CdZnIn₄O₈ [R3m] by r2SCAN shifted to the HSE06 gap => calculated optical absorption onset relative to Eg 0.39 eV, direct optical absorption onset E_onset at 10 μm⁻¹ 3.65 eV, α_dir(589 nm) 0.11 per μm, ideal solar cell efficiency for a 0.5 μm thick absorber with direct absorption only 12.2 %